Computed values

4H-SiC (P63mc), interstitial N, 4H polytype, neutral, 1 unpaired electron
functional: DFT-PBEsol
remark: from a small supercell, whose images affect the defect strongly
nearest-neighbor N–C distance: 1.37 Å
radial force constant of the shortest N–C pair: 34.9 eV/Å²
nearest-neighbor N–Si distance: 1.68 Å
radial force constant of the shortest N–Si pair: 23.8 eV/Å²
2nd shortest N-Si interatomic distance around N: 1.72 Å
N–Si stretching force constant for the 2nd nearest Si atom: 18.7 eV/Å²